First-principles data

formula, system, functional, remark, total-energy difference E_tot − E_tot(polar) [meV per 10-atom cell]
CuInP2S6-type monolayer of CuInP2Se6, "in a form with the mobile ion in the middle plane, moved towards the other metal, on the polar form's lattice", PBEsol, not checked against measurements, 51.49
CuInP2S6 monolayer (CuInP2S6-type), "in a form with no polar shift, on the polar form's lattice", PBEsol, not checked against measurements, 227.60